| formula | system | functional | remark | result |
|---|---|---|---|---|
| the reaction HCOOH* → CHOH* + O* on Mo(321) precovered with 3.0 (CH3)3CN per nm² | 1.67 nm² cell | harmonic transition-state theory on r2SCAN+rVV10//rev-vdW-DF2 | the same calculation in rev-vdW-DF2 missed its lab check on clean surfaces' barriers; the layer has a lower arrangement that the search missed; counts from the reactant's rearranged layer; the search may have missed a lower arrangement of the layer; any barrier to entering the layer is left out | log10 of the probability of reaction per impinging gas molecule at 300 °C, provided the layer does not block it 0.0 |
| bond-breaking step CH₃CH₂OH* → CH₂CH₂OH* + hydrogen adatom on ruthenium (0001) with a preadsorbed CO density of 9.8 nm⁻² | slab area 1.02 × 10⁻¹⁴ cm² per cell | harmonic transition-state theory on r2SCAN+rVV10//rev-vdW-DF2 | the same calculation in rev-vdW-DF2 missed its lab check on clean surfaces' barriers; any barrier to entering the layer is left out | log10 of the probability of reaction per impinging gas molecule at 300 °C, provided the layer does not block it -2.4 |
| the reaction RhCl(PF3)2* → RhCl(PF3)* + PF3* on Rh(111) precovered with 15.9 Zn per nm² | 1.57 nm² cell | harmonic transition-state theory on r2SCAN+rVV10//rev-vdW-DF2 | the same calculation in rev-vdW-DF2 missed its lab check on clean surfaces' barriers; no saddle was found on the path; the slab's lower magnetic state isn't used; may be too fast, as any rise to the separated fragments isn't counted | log10 of the reactive sticking probability at 300 °C 0.0 |